Computed values

YBiSe3 (space group R3m)
functional: r²SCAN+rVV10 and r²SCAN
strongest Raman line: 82 cm-1
strongest Raman line percent of area: 36
strongest Raman line efficiency: 8100 ×10⁻⁹ per cm per sr
total Raman efficiency: 23000 ×10⁻⁹ per cm per sr
mean electronic permittivity: 9.58

BaCu2SiSeS3 (space group P1)
functional: DFT-r2SCAN
remark: without LO-TO splitting
top optical phonon: 509 cm⁻¹